DFT results

compound	space group	method	result	measured
barium dioxide (BaO2)	C2/c, no. 15	r2SCAN	field gradient Vzz (Ba) 7.53 ×10²¹ V/m²; field gradient's asymmetry (Ba) 0.32; quadrupole coupling size (Ba) 43.0 MHz; highest NQR line (Ba) 21.9 MHz; field gradient Vzz (O) 28.7 ×10²¹ V/m²; field gradient's asymmetry (O) 0.04	-
SrIn5	P6/mmm, no. 191	r2SCAN	volume 27.8 Å³ per atom	-
ZrCo2B2	P21/m, no. 11	r2SCAN	plasma frequency 3.21 eV; rms Fermi velocity 2.90 ×10⁵ m/s; resistivity times mean free path 15.2 ×10⁻¹⁶ Ω m²; lowest plasma frequency 2.12 eV; highest plasma frequency 4.09 eV; resistivity times mean free path along best axis 10.5 ×10⁻¹⁶ Ω m²	-
CuHfZrS4	Imma, no. 74	r2SCAN	interband ε2 (3 eV) 5.3; interband ε2 (5 eV) 6.1	-
Ca2InRh3O8	R3m, no. 160	r2SCAN	mean electron mass 0.77 electron masses	-
Cu(SO4)2	C2/m, no. 12	r²SCAN+rVV10	field gradient Vzz (Cu) -11.1 ×10²¹ V/m²; field gradient's asymmetry (Cu) 0.06; quadrupole coupling size (Cu) 59.0 MHz; highest NQR line (Cu) 29.5 MHz; field gradient Vzz (S) -4.06 ×10²¹ V/m²; field gradient's asymmetry (S) 0.66	-
Na2CaPbO4	P2/m	r2SCAN	volume 13.4 Å³ per atom	-
BaAg3Ga2	P6/mmm, no. 191	r2SCAN	interband ε2 (0.5 eV) 82; interband ε2 (0.75 eV) 42; interband ε2 (1 eV) 23; interband ε2 (1.25 eV) 25; interband ε2 (1.5 eV) 19; interband ε2 (2 eV) 15	-
LaCuNb2O7Cl	Pbam, no. 55	r2SCAN	mean electron mass 2.30 electron masses	-
HfTiCBr2	P3m1, no. 156	r²SCAN+rVV10	nearest neighbours (Ti–C) 2.22 Å; nearest neighbours (Hf–C) 2.27 Å; nearest neighbours (Ti–Br) 2.65 Å; nearest neighbours (Hf–Br) 2.76 Å	-
Sn6SiO8	F-43m	GW (G0W0@r²SCAN)	computed band gap 2.87 eV	-
SrHfO3	Pnma	r2SCAN	shear modulus 96.6 GPa; Young's modulus 243 GPa; Poisson ratio 0.26; density 7.64 g/cm³; hydrostatic bulk modulus 167 GPa; universal anisotropy index 0.03	shear modulus 87.9 GPa (orthorhombic perovskite, ceramic, 298 K, 91% dense, ultrasonic pulse-echo), Young's modulus 194 GPa (perovskite), density 7.6 g/cm³ (orthorhombic perovskite)